Calculated properties

a reorganized amorphous Si₃N₄ surface with NH₂ and NH terminations after displacement of 1.7 NH₂ nm⁻² by F (periodic surface cell, 1.16 nm² in area) was studied in r2SCAN+rVV10 (remark: one patch of a glass that a learned potential made), where its change in vacuum level on surface modification, aligned to the potential in the slab interior equals 0.42 eV.
F-substituted hydroxylated hexagonal La₂O₃(0001) (rearranged OH termination, 2.5 OH replaced per nm²) (periodic surface cell, 1.20 nm² in area) was studied in RPBE//r2SCAN+rVV10, where its change in vacuum level on surface modification, aligned to the potential in the slab interior equals -0.08 eV.
monolayer MoS2, after replacing 11.5 S per nm² by F (1.40 nm² cell) was studied in HSE06//r2SCAN+rVV10, where its change in vacuum level on surface modification, aligned to the potential in the slab interior equals -0.50 eV.
F-bearing a-Al₂O₃ + 5.4 HF(ads)/nm² in a rearranged geometry (periodic surface cell, 1.11 nm² in area) was studied in rev-vdW-DF2//r2SCAN+rVV10 (remark: a rebuilt layer, which a real surface needn't reach; one patch of a glass that a learned potential made), where its change in vacuum level on surface modification, aligned to the potential in the slab interior equals -0.82 eV.
Within rev-vdW-DF2//r2SCAN+rVV10, initially bare amorphous InGaZnO4, after adsorbing 0.9 HBr per nm² (1.16 nm² cell) (remark: one patch of a glass that a learned potential made) is found to have a change in vacuum level on surface modification, aligned to the potential in the slab interior of -0.13 eV.
hydroxylated monoclinic HfO₂(001) with 7.6 μ-OH per nm², after adsorbing 5.7 HCl/nm² (periodic surface cell, 1.05 nm² in area) was studied in HSE06//r2SCAN+rVV10 (remark: a rebuilt layer, which a real surface needn't reach), where its change in vacuum level on surface modification, aligned to the potential in the slab interior equals 1.84 eV.
hydroxylated rutile SnO2(110), with 4.7 terminal OH and 4.7 bridging OH per nm², after adsorbing 0.8 HCl per nm² (1.29 nm² cell) was studied in RPBE//r2SCAN+rVV10 (remark: sensitive to the slab's thickness), where its change in vacuum level on surface modification, aligned to the potential in the slab interior equals 0.03 eV.
a rearranged, otherwise clean β-Ga₂O₃(010) slab with HF adsorbed at an areal density of 5.1 nm⁻² (periodic surface cell, 1.37 nm² in area) was studied in HSE06//r2SCAN+rVV10 (remark: a rebuilt layer, which a real surface needn't reach), where its change in vacuum level on surface modification, aligned to the potential in the slab interior equals -0.06 eV.
Within HSE06//r2SCAN+rVV10, Si(111), with one H on each top Si atom, after adsorbing 6.9 H per nm² (1.15 nm² cell) (remark: a rebuilt layer, which a real surface needn't reach; r2SCAN+rVV10 missed its lab check on level shifts) is found to have a change in vacuum level on surface modification, aligned to the potential in the slab interior of 0.12 eV.
Within HSE06//r2SCAN+rVV10, the surface obtained from bare rutile TiO₂(110) by removing 5.2 O per nm² and incorporating 2 Br for every O lost (periodic surface cell, 1.15 nm² in area) (remark: a rebuilt layer, which a real surface needn't reach; sensitive to the slab's thickness) is found to have a change in vacuum level on surface modification, aligned to the potential in the slab interior of 0.88 eV.
Within r2SCAN+rVV10, Si₀.₅Ge₀.₅(100)-(2×1) with one Cl per dimer atom, after substituting F for 0.8 Cl per nm² (periodic surface cell, 1.23 nm² in area) (remark: one random arrangement of the alloy; this method missed its lab check on level shifts) is found to have a change in vacuum level on surface modification, aligned to the potential in the slab interior of 0.07 eV.
AlN(10-10), with one F on each top Al and one H on each top N, after adsorbing 1.1 HF per nm² (periodic surface cell, 0.93 nm² in area) was studied in r2SCAN+rVV10, where its change in vacuum level on surface modification, aligned to the potential in the slab interior equals 0.02 eV.